Computed values

Within BLYP, the Sn_{Al} defect in Pt₃Al [P4/mbm] (1-in-8 replacement) (remark: doubtful: it includes the strain energy of another functional's geometry) is found to have a ΔE_sub of 2.22 eV.

CsKH₂Br₄ [I422] was studied in DFT-PBEsol, where its conduction-band effective mass equals 0.35 mₑ.

The (101̄0) facet of MnNi₅ [P6̄2m] (3.7 Å thick film) was studied in optB88-vdW (remark: doubtful: it includes the strain energy of another functional's geometry), where its surface energy per unit area equals 2.89 J/m2.

Pd₄Au₃In₂ [C2/m] was studied in DFT-r2SCAN, where its separation of the closest pair of atoms equals 2.746 Å.

The (100) facet of ScNi₂P₂ [I4/mmm] (7.4 Å thick film) was studied in DFT-r2SCAN, where its average nearest-neighbor distance ⟨dNN⟩ equals 2.277 Å, its film thickness measured between the outermost atomic centers equals 5.878 Å and its separation of the closest pair of atoms equals 2.151 Å.

Within DFT-PBEsol, CsNa₂H₂F [Immm] is found to have a cell volume per atom of 18.3 A^3/atom.

Within SG4, the (010) facet of Zr₂Ti₃RuN₆ [C2/m] (4.6 Å thick film) is found to have an electronic density of states near the Fermi level (within about 0.2 eV) of 0.828 states/eV per atom.

Within DFT-r2SCAN, the (100) facet of Ca₃Ir₂B [C2/c] (9.0 Å thick film) is found to have an electronic density of states near the Fermi level (within about 0.2 eV) of 0.532 states/eV per atom.

Be substituting for Cu in chalcopyrite CuInS2 [I-42d] (1 in 8) was studied in MACE-MPA-0+D3(BJ) (machine-learned potential), where its ΔE_sub equals -0.71 eV.

Nb7Rh6 [R-3m] was studied in SevenNet-0 (machine-learned potential), where its lowest optical-branch frequency at the BZ center (negative for an imaginary mode) equals 52.55 cm-1.

Sn₂PtS₆ [C2/m] was studied in rev-vdW-DF2, where its harmonic average of the effective mass of holes over crystal directions equals 0.536 mₑ.

The Cu_{Mg} defect (next to 12 Co, 3 Mg and 1 Nb) in Mg₃NbCo₈ [P3m1] (1-in-9 replacement) was studied in r²SCAN+rVV10, where its electronic density of states near the Fermi level (within about 0.4 eV) equals 0.830 states/eV per atom, its near-EF spin polarization equals -48.96 %, its net spin magnetic moment per cell equals 36.8 Bohr magnetons and its max. atomic spin moment ms equals 1.874 Bohr magnetons.

La₂Rh₃ZnGe₄ [P4̄m2] was studied in DFT-PBEsol, where its electronic density of states near the Fermi level (within about 0.4 eV) equals 0.619 states/eV per atom.

Within DFT (LDA), the Pb_{Sb} defect in AgCuSb [P4/nmm] (1-in-8 replacement) is found to have an electronic density of states near the Fermi level (within about 0.4 eV) of 0.315 states/eV per atom.

Within r²SCAN+SOC, the Ga_{In} defect in Ti₂In [Cmcm] (1-in-12 replacement) is found to have an electronic density of states near the Fermi level (within about 0.4 eV) of 0.975 states/eV per atom.

The (001) facet of Co₈Al [I4/mmm] (3.5 Å thick film) was studied in DFT-HSE06 (remark: doubtful: the cells may be in different spin or electronic states, so their differences needn't come from the stated change), where its magnetic moment equals 1.67 μB/atom.